When WVS2Te2 (P3m1) is calculated with rVV10, the density is 6.889 g/cm³, the mean distance to the nearest neighbour is 2.530 Å, the lattice constant a is 3.414 Å, the lattice constant c is 13.23 Å and the mean distance from the V site to its 6 nearest neighbours is 2.558 Å.

We ran PBE+D3(BJ) on InB5N6 (Amm2) and found that its density is 3.329 g/cm³, its mean distance to the nearest neighbour is 1.496 Å, its lattice constant a is 6.669 Å, its lattice constant b is 2.625 Å, its lattice constant c is 14.41 Å and its mean distance from the In site to its 3 nearest neighbours is 1.894 Å.

We ran PBE+D3(BJ) on AlB<sub>3</sub>As<sub>4</sub> (Imm2, #44) and found that its density is 3.916 g/cm³, its mean distance to the nearest neighbour is 2.011 Å, its lattice constant a is 3.515 Å, its lattice constant b is 13.83 Å, its lattice constant c is 6.264 Å and its mean distance from the As site to its first shell of neighbours is 2.013 Å.

We ran PBE+D3(BJ) on NbCoS<sub>4</sub> (P-6m2, #187) and found that its density is 4.528 g/cm³, its mean distance to the nearest neighbour is 2.353 Å, its lattice constant a is 3.270 Å, its lattice constant c is 11.09 Å and its mean distance from the Co site to its 6 nearest neighbours is 2.246 Å.

We ran GGA-PBEsol on nickel (Fm-3m, #225) and found that its density is 9.358 g/cm³, its mean distance to the nearest neighbour is 2.451 Å, its lattice constant a is 3.467 Å and its mean distance from the Ni site to its 12 nearest neighbours is 2.451 Å. In the lab, Ni (Fm-3m) shows a density of 8.9 g/cm³ (fibre) and a = 3.524 Å (fcc).

We ran GGA-PBE on HfZrMo2O8 (P2/m) and found that its density is 7.686 g/cm³, its mean distance to the nearest neighbour is 2.160 Å, its lattice constant a is 6.147 Å, its lattice constant b is 3.549 Å, its lattice constant c is 6.188 Å and its β of the conventional cell is 109.3 °.

We ran GGA-PBEsol on ordered Hg<sub>0.25</sub>Zn<sub>0.75</sub>S (P3m1, #156) and found that its density is 5.287 g/cm³, its mean distance to the nearest neighbour is 2.340 Å, its lattice constant a is 3.859 Å, its lattice constant c is 12.79 Å and its mean distance from the Hg site to its 4 nearest neighbours is 2.498 Å.

When Sc2YInN4 (Pmm2) is calculated with GGA-PBEsol, the density is 5.880 g/cm³, the mean distance to the nearest neighbour is 2.260 Å, the lattice constant a is 3.270 Å, the lattice constant b is 4.628 Å, the lattice constant c is 6.525 Å and the mean distance from the Y site to its 6 nearest neighbours is 2.355 Å.

We ran GGA-PBE on B1 silicon carbide and found that its density is 3.988 g/cm³, its mean distance to the nearest neighbour is 2.029 Å, its lattice constant a is 4.057 Å and its mean distance from the Si site to its 6 nearest neighbours is 2.029 Å. When SiC (4H, P63mc) is measured, the density is 3.21 g/cm³.

We ran GGA-PBEsol on TiZrPbSrO<sub>6</sub> (Pmm2, #25) and found that its density is 6.603 g/cm³, its mean distance to the nearest neighbour is 2.055 Å, its lattice constant a is 5.625 Å, its lattice constant b is 5.652 Å, its lattice constant c is 4.191 Å and its mean distance from the Pb site to its 12 nearest neighbours is 2.908 Å.

When chalcopyrite silver gallium sulfide is calculated with r²SCAN, the density is 4.670 g/cm³, the mean distance to the nearest neighbour is 2.353 Å, the lattice constant a is 5.749 Å, the lattice constant c is 10.40 Å and the mean distance from the S site to its 4 nearest neighbours is 2.420 Å. As measured, it has a density of 4.701 g/cm³ (tetragonal, single crystal) and a = 5.756, c = 10.299 Å (chalcopyrite, 301 K, X-ray powder diffraction).

When SnCSi<sub>2</sub>O<sub>8</sub> (P3, #143) is calculated with GGA-PBE, the density is 2.849 g/cm³, the mean distance to the nearest neighbour is 1.549 Å, the lattice constant a is 4.954 Å, the lattice constant c is 8.634 Å and the mean distance from the Sn site to its 4 nearest neighbours is 1.980 Å.